Calculated properties

[DD-RSH-CAM] C-type Sc2O3, C_O center (remark: the host's gap may be too wide): ε(4+/2+) − Ev = 3.66 eV, Ec − ε(4+/2+) = 3.62 eV, ε(2+/+) − Ev = 4.01 eV, Ec − ε(2+/+) = 3.27 eV, ε(-/2-) − Ev = 4.94 eV, Ec − ε(-/2-) = 2.34 eV
[dielectric-dependent range-separated hybrid r2SCAN] C on S's site beside C on S's site in the same plane in free-standing monolayer 2H-MoS2 (remark: such values missed their lab check): ε(-/2-) − Ev = 2.81 eV, Ec − ε(-/2-) = -0.05 eV, defect level ε(-1/-2) with respect to the vacuum level = -3.85 eV